DFT results

tetragonal HfO2 (P42/nmc) with cation sites 3.12% occupied by Ca and O sites 1.56% vacant for compensation and 1.56% vacant uncompensated, stress-free, one quasi-random Hf31CaO62 cell / GGA-PBEsol (remark: not checked against measurements; the tetragonal cell is distorted, and is tetragonal only on average) / mean electronic dielectric constant 5.25
m-phase Hf0.5Zr0.5O2 (P21/c) containing barium at 6.25% and tungsten at 6.25% of all cations, stress-free, one quasi-random Hf14Zr14Ba2W2O64 cell / GGA-PBEsol (remark: not checked against measurements) / mean electronic dielectric constant 5.19
monoclinic (P21/c) Hf0.5Zr0.5O2 with Mg on 3.12% of the cation sites and Ta on 6.25% of the cation sites, stress-free, one quasi-random Zr15Hf14Ta2MgO64 cell / r2SCAN+rVV10 (remark: not checked against measurements) / mean electronic dielectric constant 4.76
polar orthorhombic (Pca21) HfO2 with Al on 3.12% of the cation sites, Sc on 3.12% of the cation sites and compensating vacancies on 1.56% of the O sites, stress-free, one quasi-random Hf30AlScO63 cell / GGA-PBEsol (remark: not checked against measurements) / mean electronic dielectric constant 5.07
tetragonal P42/nmc ZrO2 with Pr substituting 12.5% of the cation sites and charge-compensating vacancies on 3.12% of the O sites, stress-free, one quasi-random Zr28Pr4O62 cell / r²SCAN (remark: not checked against measurements) / mean electronic dielectric constant 4.97
ferroelectric orthorhombic HfO2 (space group Pca21) with 6.25% of the anion sites occupied by S, stress-free, Hf32O60S4 cell / HSE (remark: not checked against measurements) / mean electronic dielectric constant 4.79
monoclinic (P21/c) HfO2 with Ho on 6.25% of the cation sites and compensating vacancies on 1.56% of the O sites, stress-free, one quasi-random Hf30Ho2O63 cell / HSE (remark: not checked against measurements) / mean electronic dielectric constant 4.20